DFT results

[rev-vdW-DF2] the reaction Pt(CO)* → Pt* + CO* on Si-terminated PtSi(011) (axes b < a < c) precovered with 15.8 Si per nm², 1.58 nm² cell (remark: the search may have missed a lower arrangement of the layer): Pt-C distance in the transition state (breaking bond) = 2.70 Å, magnitude of the transition state's imaginary frequency (rigid slab) = 68 cm-1, net Bader charge on the adsorbate in the transition state = -1.19 e, zero-point correction to the forward barrier = -0.06 eV
[rev-vdW-DF2] amorphous Si3N4 at surface coverages of 4.3 nm⁻² for NH2 and 4.3 nm⁻² for NH, band of the rock of CH3 bonded to N (the 2nd highest in wavenumber of 4 such; one mode per cell) at the reacting site after the step N-H* + Hf(NMe2)4 → N-Hf(NMe2)3* + HNMe2, cell area 1.2 nm² (remark: not checked against measurements; one small patch, and a learned potential made the glass; the product may have lower forms): infrared intensity (per cell, field normal to the surface) = 0.4 km/mol
[PBEsol on HSE06 geometries] HfSiO4/Si(001) stack, Si dangling bond (backed by two Si and one O) (charge 0; spin moment 1 μB; 0.7 Å into the Si from the interface; nearest its centre are Si at 0.0 Å, O at 1.7 Å and Si at 2.3 Å) in a stack (remark: atoms' shifts narrowly missed their lab check; one small model of the interface): initial-state Si 2p binding-energy shift caused by the defect (one atom 0.0 Å from the defect's centre) = 0.20 eV, initial-state O 1s binding-energy shift caused by the defect (one atom 1.7 Å from the defect's centre) = 0.05 eV, initial-state Si 2p binding-energy shift caused by the defect (mean over 2 atoms 2.3 Å from the defect's centre) = 0.10 eV, initial-state Si 2p binding-energy shift caused by the defect (one atom 3.1 Å from the defect's centre) = -0.01 eV, initial-state O 1s binding-energy shift caused by the defect (one atom 3.2 Å from the defect's centre) = 0.03 eV, initial-state O 1s binding-energy shift caused by the defect (one atom 3.5 Å from the defect's centre) = -0.02 eV
[RPBE//rev-vdW-DF2] reaction Al(CH3)Cl2* → AlCl2* + CH3* on Al/Cu-terminated θ-CuAl2(101): activation barrier from the adsorbed reactant = 0.55 eV, energy of the transition state relative to the gas-phase reactant = -0.02 eV
[r2SCAN] Mo [Im-3m], ordered alloy with Ni substituting for 1 of 16 Mo atoms, neutral Mo15Ni supercell, space group Pm-3m, uniaxial tension along [100], transverse stresses relaxed (remark: not checked against measurements; earlier instabilities weren't tested): ideal tensile strength (first peak of the true stress) = 25.4 GPa, engineering tensile strain at the peak stress = 12.5 %, change in the ideal tensile strength from the pure host's = -19.5 %
[r2SCAN] amorphous In-Ga-Zn oxide (In:Ga:Zn = 1:2:1), Ga atom (neighbours O at 1.86, 1.87 and 1.90 Å; H at 1.57 Å; nearest metal Zn at 2.99 Å; 1.57 Å from the defect) at an O vacancy holding two H (charge +2; as one H on metal and a hydroxyl; the missing O was bonded to 2 Ga and 1 Zn; nearest metals Ga at 1.6 Å, Zn at 2.7 Å, Ga at 2.8 Å, Ga at 2.8 Å and Ga at 3.1 Å) (remark: such values missed their lab check; a learned potential made the glass): quadrupole coupling C_Q of ⁷¹Ga = 27.8 MHz, field-gradient asymmetry η = 0.76
[PW6B95-D3(BJ)//ωB97X-D3(BJ)] gas-phase ligand-exchange reaction Rh(acac)(1,5-cod) + SiH2I2 → Rh(1,5-cod)I + SiH2IOC(CH3)(CHC(CH3)(O)), acac: acetylacetonate, cod: 1,5-cyclooctadiene (remark: not checked against measurements): activation enthalpy at 298 K (from separated reactants, singlet path) = 33.6 kJ/mol
[HSE06//r2SCAN+rVV10] F/4H-SiC(11-20) at 29.8 F per nm², starting from the bare surface, 1.07 nm² surface cell (remark: a rebuilt layer, which a real surface needn't reach; r2SCAN+rVV10 missed its lab check on level shifts): shift of the vacuum level from the unmodified surface (against the potential deep in the slab) = 1.13 eV
[ωB97X-D3(BJ)] gas-phase protolysis TaH3Cp2 + N2H4 → TaH3(NH2NH)Cp + CpH: reaction entropy at 298 K and 1 bar = 24.8 J/(mol K), zero-point contribution to the reaction enthalpy = -8.8 kJ/mol
[BEEF-vdW + harmonic transition-state theory on rescaled rev-vdW-DF2 geometries and vibrations] inward transport of nitrogen atoms at the (100)-oriented rhodium surface, initial state: most stable surface site, final state: most stable subsurface site down to 2.15 Å, moving atom: the most weakly adsorbed of 6 N per cell (10.4 nm⁻²), others remain adsorbed (remark: not checked against measurements; metastable, as a structure with two adatoms bonded lies lower; a lower route may have been missed): log10 of the rate constant in s⁻¹ (200 °C) = 5.8, log10 of the rate constant in s⁻¹ (300 °C) = 7.0, log10 of the rate constant in s⁻¹ (400 °C) = 7.9
[r2SCAN with a full core hole] non-crystalline In–Ga–Zn oxide with [In]:[Ga]:[Zn] = 3:2:1, O atom (neighbours Ga at 1.82 Å (which has 4 O), In at 2.15 Å (6 O), In at 2.36 Å (6 O)), no defects, quench #7, broadening = 1 eV, energy calibrated to expt. ZnO peak (remark: not checked against measurements; a learned potential made the glass): peak cross-section of the O K-edge absorption (1st of 3 peaks) = 1.25 Mb, peak cross-section of the O K-edge absorption (2nd of 3 peaks) = 0.62 Mb, peak cross-section of the O K-edge absorption (3rd of 3 peaks) = 0.57 Mb
[r2SCAN] hexagonal La2O3, migration of the Zr interstitial, path: the lowest for long-range travel within one plane, charge +2 (remark: a rival form or path lies close; the supercell may bias an open shell's anisotropy; not checked against measurements): slope of the migration barrier with tensile biaxial strain in the (001) plane = 270 meV/%, slope of the migration barrier with tensile strain under uniaxial stress along [100] (minimum over orientations) = 9 meV/%, slope of the migration barrier with tensile strain under uniaxial stress along [100] (maximum over orientations) = 85 meV/%
[r2SCAN+rVV10] H/Si(111) (H-capped everywhere but the reacting site), band of the rock of SiH3 bonded to Si (mixed with the motion of the slab's own bonds; 4 modes per cell) at the reacting site after the step Si2H6(g) → SiH3* + SiH3* (at two neighbouring top atoms (bare Si and bare Si)), cell area 1.2 nm² (remark: not checked against measurements; the product may have lower forms): infrared intensity (per cell, field normal to the surface) = 0.0 km/mol
[PBEsol (partly with r2SCAN force constants) + T-matrix] bixbyite In2O3 [Ia-3], V on In's site, C2-symmetric In site, charge +2 (remark: not checked against measurements; the defect's scattering is probably a little low; a charged defect's resonance can depend on the cell's size): lowest resonant phonon-scattering frequency (sharp or broad, from the scattering phase shifts) = 3.8 THz
[r2SCAN+rVV10] pristine rutile SnO2(110), etch step Br2(g) → Br (on 1 O) + Br (on 1 Sn) (Br2 breaking its Br-Br bond), 1.29 nm² surface cell (remark: not checked against measurements; may be too low, as electrons may enter the slab's coarsely sampled conduction band; sensitive to the slab's thickness): activation barrier (from the adsorbed state) = 0.32 eV, transition-state energy (relative to the separated reactants) = -0.78 eV, reverse barrier = 0.47 eV
[transition-state theory with Eckart tunneling on ωB97M-V//ωB97X-D3(BJ)] gas-phase formation of Pt(CH3O)(CH3)(CO)2 and CH4 from Pt(CH3)2(CO)2 and CH3OH by protonolysis (remark: this method missed its lab check on rates): log10 of the reaction probability per collision (100 °C, high-pressure limit) = -28.3, log10 of the reaction probability per collision (200 °C, high-pressure limit) = -23.6, log10 of the reaction probability per collision (300 °C, high-pressure limit) = -20.5, log10 of the reaction probability per collision (400 °C, high-pressure limit) = -18.2
[r2SCAN] amorphous Ga-Zn mixed oxide with a molar Ga-to-Zn ratio of 5:1, Ga atom (bonded to 4 O; 3.94 Å from the defect) at an O vacancy holding one H (charge +1; as H on metal; the missing O was bonded to 3 Ga; nearest metals Ga at 1.6 Å, Ga at 2.0 Å, Ga at 3.0 Å, Ga at 3.1 Å and Zn at 3.3 Å) (remark: not checked against measurements; a learned potential made the glass; includes a lasting rearrangement of the glass; without the cell's charged background, about 0.2 eV higher per unit of positive charge; with the core hole its sign may differ): initial-state Ga 1s binding-energy shift (relative to its element's mean in the defect-free film) = 0.02 eV, initial-state Ga 1s binding-energy shift (relative to the same atom without the defect) = -0.11 eV
[HSE06] Ge vacancy defect near the (001) Ge/GeO2 interface, distance to interface 2 = 0.1 Å, in a-GeO2, nearest neighbors 1 × Ge, 3 × O (remark: one site in one model; a metastable level; the defect moves or rebonds away from this site; this method missed its lab check): vertical level above valence band of Ge (charge -1 to -2) = 0.70 eV, relaxation energy after the vertical transition (charge -1 to -2) = 0.28 eV, vertical level above valence band of Ge (charge -2 to -1) = 0.22 eV, relaxation energy after the vertical transition (charge -2 to -1) = 0.21 eV, mass-weighted displacement ΔQ between the charge states (-1/-2) = 4.0 amu^½ Å
[r2SCAN] interstitial H in amorphous In-Sn-O with an In/Sn atomic ratio of 5/1, N = 155 atoms, sample 2 (remark: a learned potential made the glass; not checked against measurements; the RPA puts such levels lower in energy; corrected for the glass's own relaxation): transition level below conduction band (+1/-1, between each charge's most stable site, counting only the hydride at -1) = -1.58 eV
[r2SCAN + a Boltzmann size-effect model] Lu2Ni2In [Cmmm], (101)-oriented top face, current direction [10-1], single-crystalline, specularity p = 0, a axis shorter than b (remark: not checked against measurements; its bulk resistivity comes from a calculation that missed its lab check): square-wire resistivity at 295 K (5 nm wide) = 32.7 μΩ cm, square-wire resistivity at 295 K (10 nm wide) = 21.7 μΩ cm, square-wire resistivity at 295 K (20 nm wide) = 16.1 μΩ cm
[HSE06-D3(BJ)//r2SCAN+rVV10] fluorinated (-111) facet of m-ZrO2 carrying 18.0 F per square nanometre, reaction Zr(hfac)2* + 2 F* → Zr vacancy + ZrF2(hfac)2(g) at a top Zr atom (originally bonded to 6 F; already out on the surface, 6.4 Å from its lattice site), for a reconstructed variant of the surface, lateral cell area 1.33 nm² (remark: not checked against measurements; crowded by its periodic images; the last uptake includes an O atom's return to its site; the surface has many rebuilt forms, and lower ones may exist; the surface is metastable, as it has a lower form): desorption energy of the etch product = 3.30 eV
[r2SCAN+rVV10] substrate-free Hf0.5Zr0.5O2 film with a thickness of 6 cation layers, cut parallel to the (100) plane of the polar Pca21 crystal, polar along c, Hf and Zr alternating plane by plane, 1×2 supercell, clean, 1 Mg replacing Hf and 1 missing O per 51 Å² cell, dopants placed in the subsurface cation layer of the face that had the lower vacuum level prior to doping (remark: not checked against measurements; the k-mesh can miss a band edge): ionisation energy (face with the higher vacuum level before doping) = 7.59 eV, ionisation energy (face with the lower vacuum level before doping) = 7.65 eV, electron affinity (face with the higher vacuum level before doping) = 3.43 eV, electron affinity (face with the lower vacuum level before doping) = 3.50 eV, theoretical band gap (counting any surface states) = 4.2 eV
[LDA on r2SCAN+rVV10 geometries] free-standing ZrO2 slab (parent phase: tetragonal P42/nmc, orientation: (101), cation layers: 6), indexed on a 3.6 × 3.6 × 5.2 Å cell, 2 H2O adsorbed on each face, 1 Sr substituting for Zr and 1 O vacancy per 45 Å² cell, dopants in the central layers (remark: not checked against measurements; includes a rearrangement of a face): solution energy (taking up rock-salt SrO and giving off monoclinic ZrO2) = 0.264 eV per Sr
[rev-vdW-DF2] H2 adsorbed on (110)-oriented, Al/Co-terminated CoAl after prior adsorption of 7.7 Cl atoms per nm², surface cell area 0.91 nm² (remark: it may split as it lands): net Bader charge on the adsorbate = 0.00 e, work function change on adsorption = -0.01 eV, highest harmonic wavenumber of the adsorbate = 4278 cm-1